First-principles data

compound & space group & case & theory & remark & result \\
\hline
amorphous SiO2 with 4.1 OH per nm² & - & (1,3-cyclohexadiene)(p-cymene)ruthenium adsorbed on a full inhibitor layer of acetic acid (bound by AcOH + OH* → C2H3O2* + H2O; 3.4 per nm²), 1.45 nm² cell & transition-state theory on r2SCAN+rVV10 & not checked against measurements; one patch of a glass that a learned potential made; the slab has a lower form; with estimated vibrations & Arrhenius activation energy E$_{a}$,des for desorption of the intact molecule, T = 250 °C 0.76 eV; log10 of the pre-exponential factor for molecular desorption in s⁻¹ at 250 °C 18.9; log10 of the rate constant for non-dissociative desorption in s⁻¹ at 150 °C 9.8; log10 of the rate constant for non-dissociative desorption in s⁻¹ at 250 °C 11.6; log10 of the rate constant for non-dissociative desorption in s⁻¹ at 350 °C 12.8 \\
amorphous oxide with a metal composition of In:Ga:Zn = 1:3:6 & - & Zn atom (bonded to 4 O; 3.66 Å from the defect) at an O vacancy holding two H (charge +2; as one H on metal and a hydroxyl; the missing O was bonded to 1 In, 1 Ga and 2 Zn; nearest metals Ga at 1.9 Å, Zn at 2.0 Å, Zn at 2.2 Å, In at 3.1 Å and Ga at 3.5 Å) & r²SCAN & such values missed their lab check; a learned potential made the glass & ⁶⁷Zn quadrupolar coupling constant C_Q 37.4 MHz; EFG tensor asymmetry 0.43 \\
fully strained (unrelaxed in-plane) epitaxial Re layer on Mo(100) & - & 2 ML & r2SCAN+rVV10 & the slab's magnetism may be an artefact & workfunction 4.46 eV; shortest adlayer–Mo(substrate) interatomic distance, first adlayer 2.79 angstrom; first-layer Bader charge per atom -0.11 e; top-layer spin magnetic moment per atom (Hirshfeld, absolute value) 0.00 μB; E$_{d}$ − E$_{F}$ of the surface layer -0.96 eV \\
a vacancy of As in free-standing monolayer arsenene (buckled honeycomb) & - & - & r2SCAN+rVV10 + spin-orbit coupling & depends on the cell's size; such values missed their lab check & (+/0) defect level above the top of the valence band -0.03 eV; (+/0) defect level below the bottom of the conduction band 1.83 eV; (+1/0) charge transition level relative to the vacuum level -5.58 eV \\
bare RuAl(110) & - & F atom (in F5Mo; bonded to Mo, and to Ru of the surface) of reacted MoF6 (split into F5Mo (on Al and Ru) and F (on Al and Ru)), coverage 1.00 per nm² & PBEsol ΔSCF on r2SCAN+rVV10 geometries & its lab check passed, but had no case like this; other products may be lower & fluorine 1s electron binding energy below the Fermi level after calibration against a single experimental peak 684.42 eV \\
V_O defect in the interface region of Al$_{2}$O$_{3}$ on Si(001) & - & 1.4 Å into the amorphous Al2O3 from interface 1, the upper (001) face of Si against Al2O3, at a site bonded to 2 Al + 1 Si, Fermi level at the VBM of Si, against O2 molecules & r²SCAN & one site in one model; a lower structure may be missing; not checked against measurements & formation energy, charge state +2 5.52 eV \\
gas-phase dissociative electron attachment e⁻ + AlH(SiMe3) → AlH⁻ + SiMe3 & - & - & CCSD(T)//ωB97X-D3(BJ) & not checked against measurements & thermodynamic threshold (T = 0 K) 1.29 eV \\
AlN (wurtzite), Ca content 33.3% and Ta content 16.7% of cation sites & - & zero stress, single Al$_{24}$Ca$_{16}$Ta$_{8}$N$_{48}$ SQS, monodomain state & r2SCAN+rVV10 & not checked against measurements & e$_{31}$ -0.38 C/m2; e$_{15}$ -0.26 C/m2; piezoelectric modulus e$_{31}$,f of a laterally clamped film -1.81 C/m2 \\
amorphous oxide with a metal composition of In:Ga:Zn = 3:1:1 & - & Zn atom (bonded to 4 O; 2.54 Å from the defect) at interstitial H (charge -1; as a hydroxyl; nearest metals Zn at 2.5 Å, Ga at 2.5 Å, Zn at 2.5 Å, In at 2.6 Å and In at 2.8 Å) & r²SCAN & not checked against measurements; a learned potential made the glass; it may ionize in a larger cell; metals trap two of the electrons, and in HSE06 such forms are almost never as stable as charge +1; includes a lasting rearrangement of the glass; without the cell's charged background, about 0.2 eV higher per unit of positive charge; with the core hole its sign may differ & initial-state Zn 1s core-level shift (CLS) from the mean Zn binding energy in the defect-free film -0.19 eV; Zn 1s BE shift (initial state only, same atom, defective minus pristine) -0.07 eV \\
InGaZnO$_{4}$ & P2/m & Cr dopant on a Ga site, ordered cation arrangement, net magnetization 1 μB (q = +2), 2 μB (q = +1) & r²SCAN & such energies were too low in their lab check & vertical PL energy, conduction band electron captured by the defect at q = +2 0.87 eV; vertical photoionization energy for hole emission from charge state +2 0.93 eV \\
gas-phase electron–SnCl$_{3}$(NCO) collision process yielding the SnCl$_{2}$(NCO)⁺ fragment ion, a neutral Cl atom and 2 free electrons & - & - & B2GP-PLYP-D3(BJ)//ωB97X-D3(BJ) & not checked against measurements & thermodynamic threshold (T = 0 K) 12.15 eV \\
Pt(111) at a terrace loading of 3.7 Cl/nm² & - & etch step *PtCl + *Cl → PtCl2(g) (the Pt is an adatom, and takes Cl from the terrace), 1.07 nm² surface cell & rev-vdW-DF2//r2SCAN+rVV10 & not checked against measurements; its electronic state is in doubt; the open-shell product is less sure & ΔE to the separated products 2.75 eV; desorption energy of the product molecule 2.99 eV; E$_{des}$ of the product from its lowest-energy adsorbed state found 3.25 eV \\
a 3-layer stack of MoSe2 in AbA CaC AbA stacking & - & sites lettered from the bottom, anions in capitals, in an applied vertical field D/ε0, positive upward, atoms held fixed, steps are vacuum above minus below, without the applied field's own drop & rev-vdW-DF2 & not checked against measurements & electrostatic potential step Δφ at -2 V/nm -3419.8 mV; electrostatic potential step Δφ at -1 V/nm -1709.6 mV; electrostatic potential step Δφ at -0.4 V/nm -683.9 mV; electrostatic potential step Δφ at 0 V/nm 0.0 mV; electrostatic potential step Δφ at 0.4 V/nm 683.9 mV; electrostatic potential step Δφ at 1 V/nm 1709.6 mV \\
gaseous Ga(vinyl) & - & name: vinylgallium & ωB97X-D3(BJ) & - & r(Ga-C) (center to ligand) 2.020 angstrom \\
SnS-type SnSe monolayer & - & -2% uniaxial zigzag strain, no in-plane Poisson relaxation, optimization started from the polar phase & GGA-PBEsol & not checked against measurements; it has no polar well & calculated band-gap energy 0.4 eV \\
O vacancy in the near-interface region of a SiO$_{2}$/Si$_{3}$N$_{4}$ heterostructure & - & 0.4 Å from interface 1 in a-SiO$_{2}$, coordinated by 2 Si & r²SCAN & one site in one model; shallow levels aren't counted; the carrier is trapped on other atoms nearby & equilibrium charge state for E$_{F}$ = E$_{VBM}$ of a-Si$_{3}$N$_{4}$ 0.00 e; stable defect charge for the Fermi level at the bottom of the conduction band of amorphous Si$_{3}$N$_{4}$ -2 e \\
Ga$_{2}$O$_{3}$ (amorphous) & - & Ga atom (bonded to 4 O; 3.79 Å from the defect) at an O vacancy (charge 0; the missing O was bonded to 3 Ga; nearest metals Ga at 1.4 Å, Ga at 1.5 Å, Ga at 2.3 Å, Ga at 3.2 Å and Ga at 3.6 Å) & r²SCAN & not checked against measurements; a learned potential made the glass; with the core hole its sign may differ & initial-state Ga 1s core-level shift (CLS) from the mean Ga binding energy in the defect-free film -0.11 eV; Ga 1s BE shift (initial state only, same atom, defective minus pristine) -0.15 eV \\
Si in the core of the Σ5 (001) CSL twist boundary in bcc Mo & - & dopant on Mo site, 1.01 dopant atoms/nm² & r²SCAN & - & shortest silicon-molybdenum distance 2.52 angstrom; Bader partial charge on the Si solute -0.60 e; expansion normal to the boundary relative to the clean boundary -0.01 angstrom \\
GaAs & F-43m & interstitial He at the extrinsic stacking fault on (111), charge 0 & HSE06 on r2SCAN geometries (VASP) & not checked against measurements & energy of segregation to the preferred site within or next to the fault (negative when segregation is favored) -0.189 eV \\
clean Ta(110) single-crystal surface & - & ordered monolayer of the carboxylic acid C19H38O2 (R-COOH → RCOO* + ½ H2, R = octadecyl), Γ = 5.21 molecules nm⁻², 2/cell & r2SCAN+rVV10 on rev-vdW-DF2 geometries & not checked against measurements; a carboxylate has bent over, and binds through its carbon too & average reaction energy per adsorbate (uncoated surface and gas as reference, negative = favourable) -4.70 eV \\
Si(110) surface with each topmost Si atom capped by one hydrogen atom & - & reaction Si-H* + SnCl4 → Si-SnCl3* + HCl, surface cell area 1.25 nm², p = 10 Pa & transition-state theory on optB88-vdW//r2SCAN+rVV10 & r2SCAN+rVV10 missed its lab check on sticking probabilities; with estimated vibrations & log10(net TOF / s⁻¹) at 150 °C, without competing reactions -15.7; log10(net TOF / s⁻¹) at 250 °C, without competing reactions -12.7; log10(net TOF / s⁻¹) at 350 °C, without competing reactions -10.6; log10(net TOF / s⁻¹) at 450 °C, without competing reactions -9.1 \\
cyclic adsorbate cyclo[C(CHC)CHCHCHCH] on a Ru(0001) slab & - & - & rev-vdW-DF2 & - & adsorbate net charge from Bader charge analysis -0.84 e; ΔΦ$_{ads}$ at an area of 1.02 nm² per adsorbate -0.85 eV; highest harmonic vibrational frequency of the adsorbate 3104 1/cm \\
RbTaO$_{3}$ (hexagonal, 4H polytype) & - & unstressed & r2SCAN+rVV10 & not checked against measurements; the 4H hexagonal cell's phonons weren't tested & energy with the perovskite phase taken as zero 321.9 meV per formula unit \\
WF$_{6}$ on the bare (10$\bar{1}$0) surface of wurtzite ZnO & - & undissociated, 0.75 molecules/nm² & rev-vdW-DF2//r2SCAN+rVV10 & not checked against measurements; a bond of the surface opens & adsorption energy, negative when adsorption is favourable -1.55 eV \\
decomposition of adsorbed Al(CH$_{3}$CH(CH$_{3}$)O)(CH$_{3}$)$_{2}$ to adsorbed Al(CH$_{3}$)$_{2}$ and CH$_{3}$CH(CH$_{3}$)O on aluminum-terminated Al$_{3}$Ti(110) & - & - & RPBE//rev-vdW-DF2 & only an estimate, as no saddle converged; a reactant or product has no intact minimum & energy of the activated complex relative to the reactant in the gas phase -0.15 eV \\
beta-Si$_{3}$N$_{4}$ & - & C dopant on a N site, N sublattice position coordinated by 3 Si atoms, mean separation 1.74 Å, total spin magnetization 1 μB (charge state 0), 0 μB (charge state -1), metastable state of the 0 defect & r²SCAN & such values missed their lab check & spectral width of the emission at T = 0 K (e⁻ capture, initial q = 0) 0.63 eV \\
4H-SiC & P63mc & P on Si's site next to a vacancy of C, 4H polytype, charge +2, spin 1/2, on the quasi-cubic site of C and the quasi-cubic site of Si, about C3v symmetry, nucleus: Si with 4 C at 1.87 to 1.93 Å, 3.05 Å from the atom with the most spin, mean of 3 alike & r2SCAN on HSE06 geometries & the isotropic part lacks core polarization & ²⁹Si a$_{iso}$ -25.6 MHz; b(²⁹Si) (A∥ = a + 2b) -3.78 MHz \\
midpoint structure between the AbbA BccB and AbbA CaaC registries of R-stacked bilayer GaS & - & stacking written from the bottom layer up, anion sites capitalized, field-effect doping with two symmetric gates, 300 K electronic temperature, no relaxation upon doping & rev-vdW-DF2 & not checked against measurements & electronic free energy relative to AbbA BccB stacking with 3×10¹³ holes per cm² 13.69 meV per unit cell; electronic free energy relative to AbbA BccB stacking with 1×10¹³ holes per cm² 13.51 meV per unit cell; electronic free energy relative to AbbA BccB stacking with 0.3×10¹³ holes per cm² 13.39 meV per unit cell; electronic free energy relative to AbbA BccB stacking with no carriers 13.33 meV per unit cell; electronic free energy relative to AbbA BccB stacking with 0.3×10¹³ electrons per cm² 13.35 meV per unit cell; electronic free energy relative to AbbA BccB stacking with 1×10¹³ electrons per cm² 13.39 meV per unit cell \\
hexagonal La2O3 & P-3m1 & Pb on La's site, with the pure elements as reservoirs & r2SCAN with HSE06 band edges & not checked against measurements & ΔH$_{f}$ (E$_{F}$ = E$_{VBM}$ + E$_{g}$/2) 6.11 eV; stable charge state q at midgap E$_{F}$ -1 e \\
amorphous ternary oxide containing indium and zinc in a mole ratio of 1 to 3 & - & In atom (bonded to 5 O and 1 H; to 6 O without the defect; 1.95 Å from the defect) at an O vacancy holding one H (charge +1; as H on metal; the missing O was bonded to 2 In and 1 Zn; nearest metals Zn at 1.8 Å, In at 2.1 Å, Zn at 2.7 Å, In at 2.7 Å and Zn at 2.9 Å) & HSE06 on r2SCAN geometries & such values missed their lab check, which had only other elements; a learned potential made the glass; includes a lasting rearrangement of the glass & ¹¹⁵In nuclear quadrupole coupling constant (C_Q) 68 MHz \\
intermediate of the gas-phase reaction SiCl(CH3)3 + Si(NH2)4 → Si(CH3)3(NH2) + SiCl(NH2)3 & - & singlet, whose only reacting bonds are the old Si-N and the new Si-N; second reactant: a molecular model of an amino group; surface modeled: silicon nitride & PW6B95-D3(BJ)//ωB97X-D3(BJ) & not checked against measurements & ΔH(298 K) relative to separated reactants 10.4 kJ/mol \\
As3≡Ga• dangling bond near the HfO$_{2}$/GaAs(110) interface & - & 1.0 Å into the GaAs from interface 2, the lower (110) face of GaAs against HfO2, total charge 0, reaction: Ga• + H2 → Ga-H + H & r2SCAN+rVV10 + transition-state theory with a kT/h prefactor & one path at one site in one model; the released atom ends up bonded, not free; not checked against measurements & log10 of the forward rate constant (s⁻¹) from the ZPE-corrected barrier at 125 °C 7.7; log10 of the forward rate constant (s⁻¹) from the ZPE-corrected barrier at 400 °C 10.1; log10 k_−1 (k_−1 in s⁻¹, reverse step, ZPE-corrected) at 125 °C 7.4; log10 k_−1 (k_−1 in s⁻¹, reverse step, ZPE-corrected) at 400 °C 9.9 \\